- Ca2AuN (R-3m): r²SCAN absolute value of eQV_zz/h at the nitrogen nucleus 0.779 MHz, maximum nitrogen nuclear quadrupole resonance (NQR) frequency 0.584 MHz
- Rb3In2Sb3 (Cmcm), antimony-121 Mössbauer spectra: r²SCAN+rVV10 ⟨δ⟩ relative to InSb -0.09 mm/s
- SrFePtO6 (P312): r²SCAN hole effective mass m_h* in the (001) plane 4.2 mₑ, m_h* (∥ c) 20 mₑ
- La5Pb3S (P63/mcm): r²SCAN net spin moment 0.10 μ_B/atom